Cu2 Ga2 Mg1 Sc1 [P-3m1, #164], neutral antisite Ga on the Sc sublattice, pure-element reservoirs, 36-atom supercell / r2SCAN+rVV10 / formation energy: 2.34 eV
Cs1 Hg2 In1 Te4 [I222, #23], neutral Hg self-interstitial, pure-element reservoirs, 32-atom supercell / LDA (remark: doubtful: it includes the strain energy of another functional's geometry) / formation energy: -0.02 eV